Calculated properties

ωB97M-V//ωB97X-D3(BJ) gives the NH2⁻ + Ta(NH2)4 fragmentation channel of gas-phase Ta(NH2)5⁻ (remark: not checked against measurements) a dissociation energy at 0 K of 2.92 eV.
LDA on rescaled PBEsol geometries gives the [1-11]-oriented step edge on the (110) face of ruthenium aluminide (Pm-3m) (unreconstructed, one layer high, from the vicinal (5 4 -1) surface with terraces 10.9 Å wide) (remark: such dipoles came out smaller than the few measured ones) a step dipole moment per period (positive if it lowers the work function) of 0.087 D.